Simulation summary

According to r²SCAN, carbon substituting for nitrogen (C_N) (site 4 of 4) in zirconium titanium nitride (Zr3Ti4N7) in R-3m, #166 (4.76% C substitution) has a lattice constant a of 3.116 Å, a lattice constant c of 53.19 Å, a mean distance from the doped site to its 6 nearest neighbours of 2.247 Å and a change in volume per atom of 0.480 %. At the LDA level, the (110) surface plane of Fe-Ir compound Fe2Ir in C2/m, #12 (d_slab = 7.9 Å) shows a work function of 4.32 eV. At the r²SCAN+rVV10 level, bromine substituting for iron (Br_Fe) (site 2 of 2) in beta-iron disilicide (on 1 of 16 sublattice sites) shows a calculated widest gap near the Fermi level of 0.220 eV and a calculated gap between filled and empty levels of 0.220 eV. In the lab, undoped FeSi2 (β, Cmce) shows a band gap of 0.89 eV (direct, optical absorption). At the TPSSh level, tin substituting for germanium (Sn_Ge) in Cs2GeSb2 in C2/c, #15 (on 1 of 6 sublattice sites) shows a calculated widest gap near the Fermi level of 1.083 eV and a calculated gap between filled and empty levels of 1.083 eV. According to r²SCAN, the (110) surface plane of La-Y-Ag compound LaY4Ag in P4/mmm, #123 (d_slab = 10.1 Å) has a density of states within about 0.2 eV of the Fermi level of 1.342 states/eV per atom. At the MACE-MPA-0 (machine-learned potential) level, the (100) surface plane of Y-Co-Ga compound Y2Co2Ga in Cmmm, #65 (d_slab = 7.4 Å) shows a surface energy of 1.32 J/m2. According to PBEsol, a neutral vacancy on the germanium sublattice (V_Ge) (next to 2 Ge and 2 Si) in GeSi2 in P21/m, #11 (48-site supercell) (remark: doubtful) has a net spin moment of the cell of 0.250 μB and a largest spin moment on one atom of 0.034 μB. At the PBEsol level, platinum substituting for iridium (Pt_Ir) in Mg-Ta-Ir compound Mg3TaIr4 in P4/mmm, #123 (on 1 of 16 sublattice sites) shows a density of states within about 0.4 eV of the Fermi level of 0.232 states/eV per atom.